First-principles data

Q: What does DFT (r2SCAN) give for a Fe_Ga center in indium gallium zinc oxide (InGaZnO₄) in P2/m (cation-ordered cell, M = 4 μB at charge +1, M = 5 μB at charge 0) (remark: such barriers missed their lab check, and real ones can be far lower)?
A: The classical capture barrier from the configuration-coordinate curves (electron capture at charge +1) is 0.03 eV.

Q: What does transition-state theory on optB88-vdW//r2SCAN+rVV10 give for Mo(CO)6 adsorbed on a full inhibitor layer of 2,2,6,6-tetramethyl-3,5-heptanedione (enol) (bound by Hthd + OH* → C11H19O2* + H2O; 1.4 per nm²) on amorphous SiO₂ surface bearing 4.1 OH groups per nm² (1.45 nm² of surface per supercell) (remark: not checked against measurements; one patch of a glass that a learned potential made; the reference layer relaxed to a lower form; the slab has a lower form; with estimated vibrations)?
A: The Arrhenius activation energy of molecular desorption (250 °C) is 0.65 eV, the log10 of the rate constant of molecular desorption in s⁻¹ (150 °C) is 8.7, the log10 of the rate constant of molecular desorption in s⁻¹ (250 °C) is 10.2 and the log10 of the rate constant of molecular desorption in s⁻¹ (350 °C) is 11.2.

Task: estimate the DFT (r2SCAN) result for Th at the Σ9 (221)[1-10] symmetric tilt grain boundary in fcc Ir (substituting for Ir 2.4 Å from the boundary plane, one solute atom per 0.89 nm²) (remark: this method missed its lab check).
Answer: segregation energy from a substitutional site in bulk Ir (negative if bound) -1.56 eV

Task: estimate the r2SCAN+rVV10 result for the reaction Ru(EtCp)2 → C14H17Ru* + H* (by C-H scission; Ru(EtCp)2 = bis(ethylcyclopentadienyl)ruthenium) at a full inhibitor layer of ethanethiol (bound by EtSH → C2H5S* + ½ H2; 6.1 per nm²), less one molecule per cell, on pristine Cu(111) (1.48 nm² of surface per supercell).
Answer: Bader charge of the reacting C atom at the transition state -0.18 e and Bader charge of the reacting H atom at the transition state -0.15 e